Calculations on Au$_{2}$Rb$_{2}$SSe (Amm2, no. 38) with r2SCAN+rVV10 yield a formation enthalpy of -0.8 eV atom⁻¹.
With r²SCAN, we obtain for BaLaMg$_{17}$ (R3m, no. 160) a modulus of the lanthanum nuclear quadrupole coupling e²Qq/h of 2.87 MHz and a highest NQR transition frequency for La of 0.616 MHz.
With r2SCAN+U, we obtain for MnO$_{8}$P$_{2}$Sr (P-3, no. 147) a m$_{e}$* in the ab plane of 20 m₀ and a m$_{e}$* along c of 35 m₀.
With r²SCAN, we obtain for La2RhSn4 (Amm2) an average volume per atom of 27 A^3/atom.
Calculations on cubic Laves phase NpRu$_{2}$ with r²SCAN yield a total magnetic moment per atom of 0.8 Bohr magnetons per atom.
Calculations on AuO$_{7}$Y$_{4}$ (C2/m, no. 12) with r²SCAN yield a density of states at the Fermi level with spin-orbit coupling of 0.04 per eV per atom.
Calculations on CaO$_{6}$PtY$_{2}$ (P2$_{1}$/c, no. 14) with r²SCAN yield a computed energy band gap of 2.6 eV.
Calculations on CoO$_{4}$SnZn (Imma, no. 74) with r2SCAN+U yield a ratio of bulk to shear moduli (K/G) of 2.46, a P-wave velocity V$_{P}$ of 6.32 km/s, a transverse acoustic velocity of 3.25 km/s, a Debye-averaged speed of sound of 3.63 km/s, a Debye temperature θ$_{D}$ of 478 K and an amorphous limit of the lattice thermal conductivity of 1.4 W/mK.
Calculations on O$_{5}$OsRb$_{3}$ (Cmcm, no. 63) with r²SCAN yield a Curie-Weiss temperature θ$_{CW}$ of -13 K.
With r2SCAN+U, we obtain for Co$_{3}$Cu$_{2}$O$_{8}$ (P-1, no. 2) a formation enthalpy of -0.8 eV atom⁻¹.
Calculations on AuNiSn$_{2}$Sr (P4/nmm, no. 129) with r²SCAN yield a reflectance trough wavelength of 390 nm and a reflectance at the dip of 35 %.
Calculations on Cu$_{2}$SSeTeZr (C2/m, no. 12) with HSE yield a computed energy band gap of 0.5 eV.
Calculations on Cs$_{2}$Re$_{2}$S$_{5}$ (R-3c, no. 167) with HSE yield a computed energy band gap of 1.8 eV.
Calculations on Pd$_{2}$Sc$_{3}$ (P4/mmm, no. 123) with r²SCAN yield a shear modulus G of 40.6 GPa, an elastic modulus (E) of 107 GPa, a transverse contraction ratio of 0.31, a D$_{calc}$ of 5.96 g cm⁻³, a modulus of hydrostatic compression of 95.5 GPa and a universal anisotropy index A^U of 0.04.
With r²SCAN, we obtain for S$_{3}$Zr$_{2}$ (R-3, no. 148) an electron occupation of the 4d subshell per zirconium atom of 2.9, an electron occupation of the 3p subshell per sulfur atom of 4.6 and a S 3p-band center vs. E$_{F}$ (occupied states) of -4.40 eV.
Calculations on F$_{5}$FeLi$_{2}$ (C2/c, no. 15) with r2SCAN+U shifted to the HSE06 gap yield a zero-frequency electronic refractive index of 1.49, a clamped-ion dielectric permittivity ε(∞) of 2.23, an index of refraction n for 589 nm light of 1.51, a long-wavelength refractive-index anisotropy of 0.041, a birefringence at 589 nm of 0.044 and an Abbe no. of 46.
Calculations on CsFe$_{2}$I$_{8}$Tl (P-3, no. 147) with r2SCAN+U+rVV10 yield a valence-band hole effective mass within the ab plane of 4.3 m₀ and a hole effective mass along c of 2.5 m₀.
Calculations on Cs3KAu2As2 (Pm) with r2SCAN+rVV10 yield an energy separation between the two highest valence bands of 0.74 eV.
With r2SCAN+rVV10, we obtain for PaHSeBr (R3m) an unscreened Drude plasma frequency ħω_p of 0.69 eV, a lowest principal unscreened plasma frequency of 0.36 eV, an energy of the lowest-lying plasmon of 11.65 eV, a solar absorptivity of the opaque material of 79 %, a visible light transmittance of a 10 nm film of 84 % and a bandwidth of hyperbolic dispersion of 0.00 eV.
With r2SCAN+rVV10, we obtain for CdCl2·H2O (Cmcm) a shortest O–H bond length of 0.98 angstrom, a shortest H–Cl bond length of 2.37 angstrom and a shortest Cd–O bond length of 2.46 angstrom.
Experiment gives CaF2 (Fm-3m) a refractive index of 1.44 (fluorite, mean visible light, rounded) and an electronic permittivity of 2.045 (fluorite). With r2SCAN shifted to the HSE06 gap, we obtain for CaF2 (Fm-3m) a zero-frequency electronic refractive index of 1.46, a clamped-ion dielectric permittivity ε(∞) of 2.14, an index of refraction n for 589 nm light of 1.47, an Abbe no. of 110, an absorption threshold for vertical transitions at α = 1 μm⁻¹ of 9.72 eV and a computed absorption onset relative to the band gap of 0.27 eV.
With r2SCAN+rVV10, we obtain for SbTe$_{3}$ (P4/mmm, no. 123) an unscreened Drude plasma frequency ħω_p of 9.88 eV, a lowest principal unscreened plasma frequency of 9.71 eV, an energy of the lowest-lying plasmon of 5.50 eV, a −ε$_{1}$/ε$_{2}$ at 633 nm of 6.1, a solar absorptivity of the opaque material of 6 % and a visible light transmittance of a 10 nm film of 25 %.
Calculations on ScCrV2O6 (P1) with HSE yield a size of the largest magnetic moment inside any chromium atomic sphere of 2.44 μB and a size of the largest magnetic moment inside any vanadium atomic sphere of 1.50 μB.
Calculations on Al$_{5}$IrSc$_{6}$ (Cmmm, no. 65) with r²SCAN yield a real part of the dielectric function at 633 nm of -0.93 and an absorptive part ε$_{2}$ of the complex permittivity for 633 nm light of 26.